First-principles data

Hf6CN5 (C2/m), dilute Ho solute by DFT-r2SCAN → enthalpy of solution of Ho substituting for Hf -2.23 eV, ΔH_sol(Ho on Hf site) at saturation 0.31 eV, ΔV per Ho-for-Hf substitution 4.2 Å³